## the reaction SiHCl3* → SiHCl2* + Cl* on Co/Si-terminated CoSi(100) precovered with 1.3 iPr-amd per nm², 1.56 nm² cell, iPr-amd: N,N'-diisopropylacetamidinate
optB88-vdW//rev-vdW-DF2 results
remark: the same calculation in rev-vdW-DF2 missed its lab check on clean surfaces' barriers; any barrier to entering the layer is left out; the saddle is mainly another motion than the bond's breaking
Ea,app (from the gas-phase reactant): -0.45 eV

## reaction Ru(CH3)Cp(CO)2* → Ru(CH3)(CO)2* + (Cp)* on Ru(0001) precovered with 1.9 (Cp) per nm², 1.59 nm² of surface per periodic cell
RPBE//rev-vdW-DF2 results
remark: only an estimate, as no saddle converged
Ea,app (from the gas-phase reactant): 1.19 eV

## the reaction CH3CH2I* → CH3CHI* + H* on Rh(111) precovered with 1.9 (Cp) per nm², 1.57 nm² cell
r2SCAN+rVV10//rev-vdW-DF2 results
remark: the same calculation in rev-vdW-DF2 missed its lab check on clean surfaces' barriers; any barrier to entering the layer is left out; only an estimate, as no saddle converged; the slab's lower magnetic state isn't used; a reactant or product has no intact minimum; further bonds break past the saddle
Ea,app (from the gas-phase reactant): -1.05 eV

## the reaction HCOOH* → HCOO* + H* on Mo(321) precovered with 7.2 Cl per nm², 1.11 nm² cell
r2SCAN+rVV10//rev-vdW-DF2 results
remark: the same calculation in rev-vdW-DF2 missed its lab check on clean surfaces' barriers; any barrier to entering the layer is left out
Ea,app (from the gas-phase reactant): -0.90 eV